Calculated properties

the third transition state in the aqueous cleavage of the Hf-O bond of HfF3-OSi(OH)3 (a cluster model of a silicate of Hf) by H2O2 (keeping its O-O bond) (3 further explicit waters, etchant at 1 mol/L, a path on which the metal first binds the new group; at this point: Hf-O breaks) was studied in ωB97M-V/SMD//B3LYP-D4, where its Wiberg bond index of the Hf–O bond to the leaving group equals 0.12.
the first transition state in the aqueous cleavage of the Hf-O bond of Hf(OH)3-OSi(OH)3 (a cluster model of a silicate of Hf) by F⁻ (3 further explicit waters, etchant at 1 mol/L, a path on which the metal first binds the new group; at this point: Hf-F forms) was studied in ωB97M-V/SMD//B3LYP-D4, where its Wiberg bond index of the Hf–O bond to the leaving group equals 0.66 and its Wiberg bond index of the forming Hf–F bond equals 0.12.